The band of the bend of OH bonded to Si (mixed with the Si-O stretch of OH bonded to Si; motion of the slab's own bonds; one mode per cell) at the reacting site after the step O-HfCl3* + H → O-HfCl2* + HCl (earlier: HfCl4 binds at O-H and loses Cl as HCl) on low-cristobalite SiO$_2$(101) (single-silanol coverage: 4.9 nm⁻²) (1.6 nm² surface cell) was studied in r²SCAN+rVV10 (remark: such values missed their lab check in r2SCAN+rVV10; the product may have lower forms), where its ν̃_harm equals 932 cm^-1.